| Crystal | System | Method | Remark | Result |
|---|---|---|---|---|
| clean Si0.5Ge0.5(001)-2×1 | band of the rock of GeH3 bonded to Si (mixed with the motion of the slab's own bonds; 2 modes per cell) at the reacting site after the step GeH4(g) → GeH3* + H* (at the two atoms of one dimer (bare Si and bare Si)), computational cell 2.5 nm² in area | rev-vdW-DF2 | the product may have lower forms | harmonic freq. (intensity-weighted avg.) 447 cm^-1 |
| GaN(0001), with H on three in four of the top Ga atoms | - | PBEsol ΔSCF on r2SCAN+rVV10 geometries | its lab check passed, but had no case like this; the slab has an unscreened polarization field; its calibration, in a metal, may not carry over | vacuum-referenced Ga 2p3/2 XPS binding energy of the interior component at a depth of roughly 4 Å (calibrated to a single measured peak) 1122.60 eV |